Computed values

- NH₂/OH/NH-terminated amorphous Si₂N₂O (1.7, 3.4 and 3.4 groups/nm², respectively), reaction O-H* + MoO2Cl2 → O-MoO2Cl* + HCl at a full inhibitor layer of (dimethylamino)trimethylsilane (bound by SiMe3(NMe2) + H* → SiC3H9* + C2H7N; 2.5 per nm²), less one molecule per cell,, 1.18 nm² cell, gas at 10 Pa: transition-state theory on r²SCAN+rVV10 (remark: not checked against measurements; its edge-sharing tetrahedra may be unusually reactive; one patch of a glass that a learned potential made; the slab has a lower form; with estimated vibrations) log10 of the net rate per site in s⁻¹, ignoring competing reactions (250 °C) 4.0, log10 of the net rate per site in s⁻¹, ignoring competing reactions (400 °C) 3.0, log10 of the net rate per site in s⁻¹, ignoring competing reactions (550 °C) 2.2
- clean TiN(100) surface, reaction [C4H9S]* + Mo(PhEt)2 → [C4H9S]Mo(PhEt)* + PhEt (Mo(PhEt)2 = bis(ethylbenzene)molybdenum) at a full inhibitor layer of butanethiol (bound by BuSH → C4H9S* + ½ H2; 5.6 per nm²), less one molecule per cell,, 1.78 nm² cell, gas at 10 Pa: transition-state theory on r²SCAN+rVV10 (remark: not checked against measurements; a product has no bond to the surface, and might desorb; a structure isn't fully relaxed; from a constrained structure, not a true saddle; its electronic state is in doubt; the reference layer relaxed to a lower form; with estimated vibrations) log10 of the net rate per site in s⁻¹, ignoring competing reactions (150 °C) -33.8, log10 of the net rate per site in s⁻¹, ignoring competing reactions (250 °C) -27.7, log10 of the net rate per site in s⁻¹, ignoring competing reactions (350 °C) -23.5
- amorphous Ta2O5 with 4.7 OH per nm², reaction C5H13O3Si* + H* → C5H14O3Si at a full inhibitor layer of trimethoxy(propyl)silane (bound by Si(nPr)(OMe)3 + H* → SiC5H13O2* + CH4O; 1.6 per nm²), 1.27 nm² cell: transition-state theory on r²SCAN+rVV10 (remark: this method missed its lab check on layers' densities and losses; a higher saddle may lie on the way; one patch of a glass that a learned potential made; other bonds change too; the loss may only thin the layer; the slab has a lower form) log10 of the net rate per site in s⁻¹, ignoring competing reactions (150 °C) -6.1, log10 of the net rate per site in s⁻¹, ignoring competing reactions (250 °C) -1.2, log10 of the net rate per site in s⁻¹, ignoring competing reactions (350 °C) 1.2, log10 of the net rate per site in s⁻¹, ignoring competing reactions (450 °C) 2.7
- amorphous Al₂O₃ with 7.2 OH/nm², reaction [C6H5N]H* + Mo(NtBu)2(NMe2)2 → [C6H5N]Mo(NtBu)2(NMe2)* + HNMe2 (Mo(NtBu)2(NMe2)2 = bis(tert-butylimido)bis(dimethylamido)molybdenum) at a full inhibitor layer of aniline (bound by aniline + OH* → C6H6N* + H2O; 4.5 per nm²), less one molecule per cell,, 1.11 nm² cell, gas at 10 Pa: transition-state theory on r²SCAN+rVV10 (remark: not checked against measurements; crowded by its periodic images; one patch of a glass that a learned potential made; the slab has a lower form; with estimated vibrations) log10 of the net rate per site in s⁻¹, ignoring competing reactions (150 °C) -28.0, log10 of the net rate per site in s⁻¹, ignoring competing reactions (250 °C) -23.7, log10 of the net rate per site in s⁻¹, ignoring competing reactions (350 °C) -20.8